Computed values

Within r²SCAN, Lu5YO9 (P31m) is found to have a volume of 13 Å³/atom.
Within r²SCAN, Li2TlSb (Fm-3m) is found to have a lattice constant a of 7.035 Å, a density of 6.486 g/cm³ and a mean distance to the nearest neighbour of 3.046 Å.
K2PdSe2 (Immm) was studied in mTASK, where its computed smallest direct gap equals 1.983 eV.
Within PET-OMAD-S (machine-learned potential), CdBeSe2 (Cm) is found to have a formation energy of -0.6 eV/atom.
Within GGA-PBEsol, InGa3As2SbP (Pm) is found to have a formation energy of -0.2 eV/atom.
Within mBEEF, Bi2Si2O7 (C2/m) is found to have a hole mass (harmonic mean over directions) of 0.897 m_e.
Within optB88-vdW, Os6AlSi (P4/mmm) is found to have a volume of 14 Å³/atom.
Cd2Zn3S3Se2 (R3m) was studied in r2SCAN+D3(BJ) (remark: doubtful: it includes the strain energy of another functional's geometry), where its formation energy equals -0.8 eV/atom.
Within GGA-PBEsol, Al2SnTe (I-42d) (remark: doubtful) is found to have a mean electron effective mass of 0.17 m_e.
Hg5S4Se (I4/mmm) was studied in BEEF-vdW, where its density of states within about 0.2 eV of the Fermi level equals 0.505 states/eV per atom.
Within GGA-PBEsol, Mg2ZrO4 (Pbam) is found to have a formation energy of -3.0 eV/atom.
TlP (I4/m) (at 1 GPa) was studied in r²SCAN, where its lowest optical phonon at the zone centre (negative if imaginary) equals 26.90 cm⁻¹.